Simulation summary

compound & system & method & remark & hop distance over the barrier [Å] & largest net atomic displacement in the glass network on barrier crossing [Å] & single-jump Ea from the less stable side (coarser settings) [eV] & Em of that single hop from its lower-energy site (coarser settings) [eV] \\
\hline
non-crystalline Y2Si2O7 & one He atom, at one cell's bottleneck, in a ring of 3 Y, 3 Si and 6 O atoms, centred 1.92 Å from the nearest atom of the undisturbed glass, closest contact He to O 2.19 Å & r2SCAN+rVV10 & a learned potential made the glass & 3.9 & 0.2 & 0.29 & 0.66 \\
amorphous TiSi2O6 & one Cl2 molecule, at one cell's bottleneck, in a ring of 1 Ti, 5 Si and 6 O atoms, centred 1.86 Å from the nearest atom of the undisturbed glass, closest contact Cl to O 2.69 Å & r2SCAN+rVV10 & a learned potential made the glass; for the intact gas, which may also react with the glass & 5.2 & 0.9 & 0.54 & 2.00 \\
non-crystalline SnO2 & one He atom, at one cell's bottleneck, in a ring of 4 Sn and 4 O atoms, centred 1.56 Å from the nearest atom of the undisturbed glass, closest contacts He to O 1.96 Å and He to O 2.04 Å & r2SCAN+rVV10 & a learned potential made the glass & 6.9 & 0.2 & 1.24 & 1.28 \\
porous organosilicate glass (SiCOH) with two methyl groups to three Si (modelled as Si27C18O45H54) & one NO molecule, at one cell's bottleneck, centred 2.99 Å from the nearest atom of the undisturbed glass, closest contact N to H 2.86 Å & r2SCAN+rVV10 & the glass is a bond-switching model; the search can miss sites where the gas takes an electron or reacts; a lower path may be missing; the top is approximate, as no saddle converged & 1.4 & 0.1 & 0.00 & 0.01 \\